DFT results

formula; space group; functional; magnetic moment per atom [μB/atom]
tetragonal MoFe; P4/mmm; DFT-PBEsol; 0.95